Computed values

orthorhombic TaNbNi2Si2 (space group Pmn2_1, No. 31) (under an applied pressure of 12 GPa) was studied in r2SCAN+SOC, where its density of states within about 0.4 eV of the Fermi energy equals 0.538 states/eV per atom.

Within r2SCAN, monoclinic Mo4Ru6CoNi (space group Cm, No. 8) is found to have a density of states within about 0.4 eV of the Fermi energy of 0.988 states/eV per atom.

Within r2SCAN, cubic Zr12In2BiPb (space group Fm-3, No. 202) (remark: doubtful: the average over energy may be far from the value at the Fermi level itself, and can even change the other way) is found to have a density of states within about 0.4 eV of the Fermi energy of 1.152 states/eV per atom.

Hf2Sn3Se10 (space group C2/m) was studied in rev-vdW-DF2, where its density of states within about 0.4 eV of the Fermi energy equals 0.328 states/eV per atom.